DFT results

| Crystal | Symmetry | Theory | Mean atomic volume [Å³/atom] |
|---|---|---|---|
| Mg2La3B | P2/m | SevenNet-0 (machine-learned potential) | 29.3 |